Calculated properties

According to LDA (VWN), La3Pt3Bi4 (I-43d) has an electronic density of states near the Fermi level (within about 0.4 eV) of 0.796 states/eV per atom.

At the HSEsol level, La2Pt3Al4Sn (P-4m2) shows an electronic density of states near the Fermi level (within about 0.4 eV) of 0.479 states/eV per atom.

At the PBEsol level, Mo substituting for Ru (site 5 of 5) in Ru5Ir2Ni3 (P3m1) (20% Mo) shows an electronic density of states near the Fermi level (within about 0.4 eV) of 1.160 states/eV per atom, a spin polarization P close to the Fermi level of -22.20 %, a net spin magnetization integrated over the cell of 1.676 μ_B and a largest single-site spin moment (m_max) of 0.651 μ_B.

According to HSE06, ordered TaMoS1.5Se2.5 (P3m1) has an electronic density of states near the Fermi level (within about 0.4 eV) of 0.308 states/eV per atom.